At the r2SCAN with semicore states level, an O atom (bonded to 1 In and 2 Zn at 1.83 to 2.03 Å) in amorphous InGaZnO4 with a low mass density of 4.75 g cm⁻³ (non-defective cell, melt-quench realization 2) (remark: such values missed their lab check; a learned potential made the glass) shows a ¹⁷O NMR quadrupolar coupling parameter C_Q of 5.29 MHz.